Simulation summary

At the SevenNet-l3i5 (machine-learned potential) level, Fe4Ir3Ni (space group I4/mmm, no. 139) (remark: not the ground state; doubtful: it relaxed to a cell whose proportions differ from the given one's by over 8%) shows a shear modulus (Hill average) of 48.12 GPa, a Young's modulus (Hill average) of 130.8 GPa, an elastic constant C11 of 228.8 GPa, an elastic constant C12 of 95.04 GPa, an elastic constant C13 of 147.9 GPa and an elastic constant C33 of 157.0 GPa.
At the PBEsol level, PbPtO3 (space group Cmcm) (on the lattice of BaPtO3) shows a shear modulus (Hill average) of 37.68 GPa, a Young's modulus (Hill average) of 98.75 GPa, a Poisson's ratio (Hill average) of 0.310, a longitudinal speed of sound in a polycrystal of 3.511 km/s, a transverse speed of sound in a polycrystal of 1.841 km/s and an elastic Debye temperature of 257.8 K.
At the PET-OMAD-S+D3(BJ) (machine-learned potential) level, CuHg2AlTe4 (space group Pmn21, no. 31) shows a shear modulus (Hill average) of 15.85 GPa, a Young's modulus (Hill average) of 43.18 GPa, a Poisson's ratio (Hill average) of 0.362, a longitudinal speed of sound in a polycrystal of 3.222 km/s, a transverse speed of sound in a polycrystal of 1.497 km/s and an elastic Debye temperature of 162.6 K.
According to r²SCAN, CaCdPH (space group R-3m, no. 166) has a shear modulus (Hill average) of 38.57 GPa, a Young's modulus (Hill average) of 93.97 GPa, an elastic constant C11 of 117.8 GPa, an elastic constant C12 of 38.93 GPa and an elastic constant C13 of 28.38 GPa.
According to MACE-MPA-0 (machine-learned potential), ZrPd2CoSi4 (space group Pm, no. 6) (remark: doubtful: it relaxed to a cell whose proportions differ from the given one's by over 8%) has a shear modulus (Hill average) of 50.37 GPa, a Young's modulus (Hill average) of 133.8 GPa, a Poisson's ratio (Hill average) of 0.328, a longitudinal speed of sound in a polycrystal of 5.425 km/s, a transverse speed of sound in a polycrystal of 2.746 km/s and an elastic Debye temperature of 373.5 K.
According to r²SCAN, ZnAlNSe (space group R3m, no. 160) has a shear modulus (Hill average) of 57.65 GPa, a Young's modulus (Hill average) of 147.9 GPa, an elastic constant C11 of 205.7 GPa, an elastic constant C12 of 64.11 GPa, an elastic constant C13 of 58.40 GPa and an elastic constant C33 of 252.8 GPa.
At the MACE-MPA-0 (machine-learned potential) level, HfZrIr2Co2Pb2 (space group P-4m2, no. 115) shows a shear modulus (Hill average) of 43.31 GPa, a Young's modulus (Hill average) of 120.0 GPa, an elastic constant C11 of 232.9 GPa, an elastic constant C12 of 112.1 GPa, an elastic constant C13 of 168.1 GPa and an elastic constant C33 of 219.8 GPa.
According to rVV10, Pb4H6Cl10Si4 (space group P-1, no. 2) has a shear modulus (Hill average) of 4.81 GPa, a Young's modulus (Hill average) of 12.30 GPa and a Poisson's ratio (Hill average) of 0.279.
At the PBEsol level, AsGaCl6 (space group R-3, no. 148) shows a shear modulus (Hill average) of 23.41 GPa, a Young's modulus (Hill average) of 56.82 GPa, an elastic constant C11 of 56.40 GPa, an elastic constant C12 of 9.50 GPa and an elastic constant C13 of 25.38 GPa.
At the PET-OMAD-S (machine-learned potential) level, PtPdHgIn (space group Pmmm, no. 47) shows a shear modulus (Hill average) of 29.22 GPa, a Young's modulus (Hill average) of 82.21 GPa, a Poisson's ratio (Hill average) of 0.407, a longitudinal speed of sound in a polycrystal of 3.518 km/s, a transverse speed of sound in a polycrystal of 1.395 km/s and an elastic Debye temperature of 182.8 K.
At the Stillinger-Weber (force field) level, CdHgZn2Se4 (space group Pm) shows a shear modulus (Hill average) of 26.58 GPa, a Young's modulus (Hill average) of 69.44 GPa, a Poisson's ratio (Hill average) of 0.306, a longitudinal speed of sound in a polycrystal of 3.902 km/s, a transverse speed of sound in a polycrystal of 2.061 km/s and an elastic Debye temperature of 234.0 K.
According to MACE-MPA-0 (machine-learned potential), HfTiZr2O2 (space group Cm) has a shear modulus (Hill average) of 74.68 GPa, a Young's modulus (Hill average) of 196.4 GPa, a highest zone-centre vibration of the computed cell of 375.9 cm⁻¹, an energy relative to the Pm order with 46% unlike pairs of -0.206 meV/atom, a Poisson's ratio (Hill average) of 0.315 and a longitudinal speed of sound in a polycrystal of 5.838 km/s.
At the SevenNet-l3i5 (machine-learned potential) level, In6AsN5 (space group P31m, no. 157) shows a shear modulus (Hill average) of 36.61 GPa, a Young's modulus (Hill average) of 98.12 GPa, an elastic constant C11 of 153.8 GPa, an elastic constant C12 of 82.01 GPa, an elastic constant C13 of 70.59 GPa and an elastic constant C33 of 166.5 GPa.
At the MACE-MPA-0 (machine-learned potential) level, YOs2Ge2 (space group I4/mmm) shows a shear modulus (Hill average) of 58.35 GPa, a Young's modulus (Hill average) of 154.8 GPa, an elastic constant C11 of 218.8 GPa, an elastic constant C12 of 86.75 GPa, an elastic constant C13 of 128.5 GPa and an elastic constant C33 of 219.5 GPa.
At the PET-OMat-S (machine-learned potential) level, RuCoNi2Al4 (space group Amm2, no. 38) shows a shear modulus (Hill average) of 89.00 GPa, a Young's modulus (Hill average) of 227.3 GPa, a Poisson's ratio (Hill average) of 0.277, a longitudinal speed of sound in a polycrystal of 6.672 km/s, a transverse speed of sound in a polycrystal of 3.706 km/s and an elastic Debye temperature of 531.8 K.
At the SevenNet-l3i5 (machine-learned potential) level, MgPb3S2Se2 (space group R-3m, no. 166) shows a shear modulus (Hill average) of 23.21 GPa, a Young's modulus (Hill average) of 60.85 GPa, an elastic constant C11 of 75.07 GPa, an elastic constant C12 of 40.02 GPa, an elastic constant C13 of 41.78 GPa and an elastic constant C33 of 87.16 GPa.
At the SevenNet-0 (machine-learned potential) level, LaYCu2Si2 (space group P-3m1, no. 164) shows a shear modulus (Hill average) of 30.36 GPa, a Young's modulus (Hill average) of 81.46 GPa, an elastic constant C11 of 144.6 GPa, an elastic constant C12 of 74.28 GPa, an elastic constant C13 of 68.83 GPa and an elastic constant C33 of 88.92 GPa.
According to SevenNet-0 (machine-learned potential), Cs2AlInC4O12 (space group P-1, no. 2) has a shear modulus (Hill average) of 20.14 GPa, a Young's modulus (Hill average) of 51.99 GPa, a Poisson's ratio (Hill average) of 0.291, a longitudinal speed of sound in a polycrystal of 4.361 km/s, a transverse speed of sound in a polycrystal of 2.369 km/s and an elastic Debye temperature of 319.2 K.
At the PET-OMat-S (machine-learned potential) level, Ti5Co (space group P4/mmm) shows a shear modulus (Hill average) of 44.80 GPa, a Young's modulus (Hill average) of 119.1 GPa, an elastic constant C11 of 185.7 GPa, an elastic constant C12 of 76.44 GPa, an elastic constant C13 of 91.37 GPa and an elastic constant C33 of 156.3 GPa.
According to MACE-MPA-0 (machine-learned potential), PtRuCu2Al6 (space group P3m1) has a shear modulus (Hill average) of 68.34 GPa, a Young's modulus (Hill average) of 174.5 GPa, an elastic constant C11 of 206.5 GPa, an elastic constant C12 of 80.92 GPa, an elastic constant C13 of 79.38 GPa and an elastic constant C33 of 294.1 GPa.
According to optB88-vdW, Sr4CuAuSb2 (space group P4/mmm, no. 123) has a shear modulus (Hill average) of 24.72 GPa, a Young's modulus (Hill average) of 61.31 GPa, an elastic constant C11 of 71.73 GPa, an elastic constant C12 of 29.82 GPa and an elastic constant C13 of 17.49 GPa.
According to PET-OMat-S (machine-learned potential), Fe3Ni2 (space group P-3m1) has a shear modulus (Hill average) of 22.18 GPa, a Young's modulus (Hill average) of 63.36 GPa, an elastic constant C11 of 184.9 GPa, an elastic constant C12 of 148.5 GPa, an elastic constant C13 of 100.0 GPa and an elastic constant C33 of 257.1 GPa. When Fe0.60Ni0.40 (alloy, Fm-3m) is measured, the shear modulus is 72 GPa (paramagnetic-state modulus).
According to PET-OMat-S (machine-learned potential), Mn4AgAl5 (space group P4/mmm, no. 123) has a shear modulus (Hill average) of 61.64 GPa, a Young's modulus (Hill average) of 159.1 GPa, an elastic constant C11 of 270.4 GPa, an elastic constant C12 of 48.90 GPa, an elastic constant C13 of 101.0 GPa and an elastic constant C33 of 133.9 GPa.
According to MACE-MPA-0 (machine-learned potential), BaCeMn2O6 (space group P4/mmm) has a shear modulus (Hill average) of 75.70 GPa, a Young's modulus (Hill average) of 194.8 GPa, an elastic constant C11 of 240.9 GPa, an elastic constant C12 of 126.5 GPa, an elastic constant C13 of 100.5 GPa and an elastic constant C33 of 234.9 GPa.